Simulation summary

At the transition-state theory on optB88-vdW//r²SCAN+rVV10 (no better than guessing on published processes) level, the initial uptake of tetrakis(dimethylamido)molybdenum with no inhibitor on clean Co(0001) vs. amorphous SiO₂ with 4.1 OH/nm² (precursor gas at 10 Pa) (remark: r2SCAN+rVV10 missed its lab check on sticking probabilities; first steps on ideal surfaces, not a film's selectivity; one patch of a glass that a learned potential made; the slab has a lower form; this approach missed its lab check on selectivity; uptake on Co(0001) may be too high; uptake on SiO2 may be too high) shows a log10 of the uptake rate on Co(0001) over that on SiO2 (150 °C) of 0.0, a log10 of the uptake rate on Co(0001) over that on SiO2 (250 °C) of 0.0 and a log10 of the uptake rate on Co(0001) over that on SiO2 (350 °C) of 0.0.